Formula; Space group; System; Theory; Remark; Result
wurtzite GaN; P6_3mc; interstitial Fe (Fe_{i}) diffusion, path: the lowest for long-range travel within one plane, charge +1; PBEsol; "a rival form or path lies close; the supercell may bias an open shell's anisotropy; not checked against measurements"; "lowest principal value of the saddle's elastic dipole less the ground state's orientation average (positive if it expands the crystal) -2.3 eV; middle principal value of the saddle's elastic dipole less the ground state's orientation average (positive if it expands the crystal) 2.3 eV; highest principal value of the saddle's elastic dipole less the ground state's orientation average (positive if it expands the crystal) 7.6 eV"
H_i defect in amorphous In-Hf-Zn oxide, cation ratio In:Hf:Zn = 3:1:2; -; charge state -1, H bonded to In (1.77 Å) and Zn (1.85 Å), closest O 2.31 Å away from H; r2SCAN; "a learned potential made the glass; this method's wavenumbers just missed their lab check"; "highest harmonic wavenumber of H 1642 cm-1; Bader charge of H -0.37 e"
clean NiSi(010) surface (indexed in Pnma with b as the shortest axis); -; Cl atom (bonded to Ge) of intact adsorbed GeCl4, adsorption density 0.89 nm⁻²; r2SCAN ΔSCF on r2SCAN+rVV10 geometries; "not checked against measurements; the thin slab distorts; the surface is metastable, as it has a lower form; partly dissociated, with a bond stretched by over 18%; at best metastable, as a reacted form is lower; a charge-transfer final state, so the main line may lie higher"; "core-level Cl 2p3/2 binding-energy shift (relative to Cl bonded to Ge in gaseous GeCl4, after adding the adsorbate-free surface's work function) -3.14 eV; final-state (screening) part of the Cl 2p3/2 shift (relative to Cl bonded to Ge in gaseous GeCl4, after adding the adsorbate-free surface's work function) -2.37 eV"
MoCl5···PH3 precursor complex on the gas-phase protolysis pathway to Mo(PH2)Cl4 + HCl; -; multiplicity = 2; ωB97X-D3(BJ); -; "entropy at 298 K and 1 bar relative to the separated reactants -161.4 J/(mol K); total Hirshfeld charge on the first reactant's atoms -0.25 e; net spin population on the first reactant's atoms 1.00"
Y on W's site in amorphous WSi2; -; mean over sites; r2SCAN; "not checked against measurements; a learned potential made the glass; sites were chosen for an easy hop of the host's atom"; barrier to hop into a neighbouring W vacancy 0.65 eV
beryllium at the Σ5 (310)[001] symmetric tilt grain boundary in bcc molybdenum; -; most stable interstitial site, solute coverage of 1 atom per 0.78 nm²; r2SCAN; this method missed its lab check; segregation energy from a substitutional site in bulk Mo (negative if bound) -1.16 eV
gaseous Hf(iPr)(OMe)3; -; name: isopropyltrimethoxohafnium; G0W0@ωB97X-D3(BJ)//ωB97X-D3(BJ); not checked against measurements; "binding energy of occupied level 1 (counted from the highest, with levels of like energy grouped) 8.3 eV; binding energy of occupied level 2 (counted from the highest, with levels of like energy grouped) 10.2 eV; binding energy of occupied level 3 (counted from the highest, with levels of like energy grouped) 10.6 eV; binding energy of occupied level 4 (counted from the highest, with levels of like energy grouped) 11.0 eV; binding energy of occupied level 5 (counted from the highest, with levels of like energy grouped) 11.6 eV; binding energy of occupied level 6 (counted from the highest, with levels of like energy grouped) 11.6 eV"
amorphous indium gallium oxide with an atomic In:Ga ratio of 1:5; -; "O atom (bonded to 1 In and 2 Ga; 3.89 Å from the defect) at interstitial H (charge +1; as a hydroxyl; nearest metals Ga at 2.4 Å, Ga at 2.6 Å, Ga at 2.7 Å, In at 2.8 Å and In at 2.9 Å)"; r2SCAN; "not checked against measurements; a learned potential made the glass; without the cell's charged background, about 0.2 eV higher per unit of positive charge; with the core hole its sign may differ"; "initial-state O 1s binding-energy shift (relative to its element's mean in the defect-free film) 0.08 eV; initial-state O 1s binding-energy shift (relative to the same atom without the defect) -0.04 eV"
reactant-side complex (gas-phase ligand exchange, GaH2(C2H5) + BH3 → GaH3 + BH2CH2CH3); -; singlet state; ωB97M-V//ωB97X-D3(BJ); not checked against measurements; enthalpy at 298 K relative to the separated reactants -142.9 kJ/mol
Li/Ti co-substituted GaN in the layered hexagonal phase, kept flat, with cation-site fractions of 12.5% and 25%, respectively; -; fully relaxed Ga30Ti12Li6N48 supercell, one special quasi-random structure; r2SCAN+rVV10; -; "mean Bader charge of Ga 1.70 e; mean Bader charge of Li 0.88 e; mean Bader charge of Ti 2.06 e; mean Bader charge of N -1.69 e"
Si on Co sites at the coincidence-matched Ti(0001)/B20 CoSi(001) interface; -; one antisite atom per 1.15 nm², matched at 6:15 surface cells, rotated by 0°, Ti strained by 3.4% and -0.5%; PBEsol; "the same calculation in r2SCAN missed its lab check; an idealized interface, with no sites tried inside the Ti; the partner has distorted; a lower, rearranged form isn't counted; the interface was relaxed in a higher electronic state; the conductor would break within itself first"; Rice-Wang change in the work of separation per antisite atom (negative if embrittling) (antisite atom on the Ti fracture surface) -1.11 eV
a-In–Ga–Zn–O with cation ratio In:Ga:Zn = 1:3:2; -; "Ga atom (bonded to 5 O; to 4 O without the defect; 3.17 Å from the defect) at an O vacancy (charge +2; the missing O was bonded to 2 Ga and 1 Zn; nearest metals Ga at 1.9 Å, Zn at 2.1 Å, Ga at 2.6 Å, Ga at 3.2 Å and Zn at 3.3 Å)"; HSE06 on r2SCAN geometries; "such values missed their lab check; a learned potential made the glass"; quadrupole coupling C_Q of ⁷¹Ga -29.0 MHz